Simulation summary

1. Si(001)-(2×1) with no spectator adsorbates around the reaction site, reaction SnH2* → SnH* + H* (decomposition of an adsorbed fragment; the group's H moves to a surface Si atom that is bonded to its site) bridging neighbouring atoms of two dimers in one row (Si and Si), 2.36 nm² cell: transition-state theory on r2SCAN+rVV10 (remark: this method missed its lab check on barriers; a state with two lone dangling bonds may have a lower, spin-polarized form) lg(k/s⁻¹) at 400 °C 8.8, lg(k/s⁻¹) at 600 °C 9.7, lg(k/s⁻¹) at 800 °C 10.3, lg(k/s⁻¹) at 1000 °C 10.7